DFT results

A 2D sheet of SnZrHf2Se8 was studied in r2SCAN (remark: doubtful: the cell and its end members may not have kept one structure), where its ΔE_mix vs. isostructural 2D Hf3ZrSe8 and 2D ZrSn3Se8 equals 24.39 meV/atom.